First-principles data

Task: estimate the optB88-vdW//rev-vdW-DF2 result for Ru(CO)2* dissociation into Ru(CO)* and CO* on O-precovered Ru(0001) (11.8 O/nm²) (supercell area of 1.02 nm²) (remark: the same calculation in rev-vdW-DF2 missed its lab check on clean surfaces' barriers; the barrier may be too high, as the path starts above the reactants' lowest state; the saddle has no imaginary mode on a rigid slab; the barrier may be too low, as DFT didn't follow the whole path).
Answer: E_a from the adsorbed reactant 0.88 eV, reverse E_a relative to isolated adsorbed products 1.04 eV and transition-state destabilization relative to the clean surface, both energies referenced to the gas (positive = less stable) 1.69 eV

Q: What does optB88-vdW//rev-vdW-DF2 give for the reaction MoO(EtCp)* → Mo(EtCp)* + O* on Mo(110) (remark: the same calculation in rev-vdW-DF2 missed its lab check)?
A: The E_a from the adsorbed reactant is 0.67 eV.